- Zr3NiAuCuAl3 [P-6]: sX-LDA DOS near EF (about ±0.2 eV) 0.457 states/eV per atom